[DFT (r2SCAN)] KLi6BiO6 (space group R-3m), at 300 K: lattice heat conductivity = 7.3 W/mK, phonon thermal conductivity of the isotopically pure crystal = 7.5 W/mK, lattice thermal conductivity including grain-boundary scattering (100 nm grains) = 5.0 W/mK, lattice thermal diffusivity αL = 2.5 mm²/s, isochoric heat capacity Cv = 2.91 MJ/(m³ K), specific-heat-weighted anharmonic phonon linewidth in percent of frequency = 1.8
[r²SCAN+rVV10] Sr2AuSb (space group Fm-3m): rms vibrational amplitude of strontium along a single axis at T = 298 K = 0.112 Å, rms vibrational amplitude of gold along a single axis at T = 298 K = 0.174 Å, rms vibrational amplitude of antimony along a single axis at T = 298 K = 0.105 Å